Computed values

Si(111):H, reaction SiH4(g) + H* → SiH3* + H2(g) (exchange with a surface group; the molecule's Si atom gives one of its own H atoms to the leaving group, and takes the surface's) at a surface Si atom, 1.15 nm² simulation cell | transition-state theory on r2SCAN+rVV10 (remark: not checked against measurements) | log rate (base 10, s⁻¹ per free site) with the gas at 1 Torr as the initial state, at 400 °C: -11.0 | log rate (base 10, s⁻¹ per free site) with the gas at 1 Torr as the initial state, at 600 °C: -7.0 | log rate (base 10, s⁻¹ per free site) with the gas at 1 Torr as the initial state, at 800 °C: -4.5 | log rate (base 10, s⁻¹ per free site) with the gas at 1 Torr as the initial state, at 1000 °C: -2.7